First-principles data

* InGaSb2 (Pmc21): DFT (PBEsol) lowest optical-branch frequency at the BZ center (negative for an imaginary mode) 29.84 cm-1
* Cu2MoCl6 (R3): rVV10 lowest optical-branch frequency at the BZ center (negative for an imaginary mode) 62.72 cm-1
* Ru2Ni2Cu3 (R3m): r2SCAN meta-GGA lowest optical-branch frequency at the BZ center (negative for an imaginary mode) 52.62 cm-1
* HfRuPdGa (I-4m2): PET-OMAD-S (machine-learned potential) lowest optical-branch frequency at the BZ center (negative for an imaginary mode) 134.2 cm-1
* Sc2PtSn (P21/m): PET-MAD-S 1.6 (machine-learned potential) lowest optical-branch frequency at the BZ center (negative for an imaginary mode) 75.19 cm-1
* La2Ir2Cu (Immm): DFT (PBEsol) lowest optical-branch frequency at the BZ center (negative for an imaginary mode) 72.02 cm-1
* IrNi (I41/amd): SevenNet-0 (machine-learned potential) lowest optical-branch frequency at the BZ center (negative for an imaginary mode) 157.2 cm-1
* K2Li2HfSe4 (C2/m): DFT (PBEsol) lowest optical-branch frequency at the BZ center (negative for an imaginary mode) 55.46 cm-1
* NbPtAu (Cmcm): DFT (PBEsol) lowest optical-branch frequency at the BZ center (negative for an imaginary mode) 59.06 cm-1
* Sc3Ru2Ir (P4/mmm): PET-OMAD-S (machine-learned potential) lowest optical-branch frequency at the BZ center (negative for an imaginary mode) 82.32 cm-1
* CsMnInCl6 (P312): DFT (PBEsol) lowest optical-branch frequency at the BZ center (negative for an imaginary mode) 45.32 cm-1
* CaNiRuGe2 (I-4m2): DFT (PBEsol) lowest optical-branch frequency at the BZ center (negative for an imaginary mode) 142.0 cm-1